{"compound": "zinc-blende BP", "space_group": "F-43m", "system": "Br on P's site", "method": "DD-RSH-CAM", "minimum Br–B interatomic distance in charge state +1 [angstrom]": 2.15, "magnitude of the Br displacement from its lattice site for defect charge +1 [angstrom]": 0.03, "minimum Br–B interatomic distance in charge state 0 [angstrom]": 2.15, "magnitude of the Br displacement from its lattice site for defect charge 0 [angstrom]": 0.02}